DFT results

According to DFT-r2SCAN, Mo3S4 on β-Ga2O3(001) has an interface energy of 1.03 J/m².
At the r²SCAN+rVV10 level, the rhombohedral Bi2Te3(0001)/cubic SrTiO3(110) interface shows a work of separation of 0.32 J/m², a shortest distance across of 3.20 Å and an interface dipole of 0.04 eV.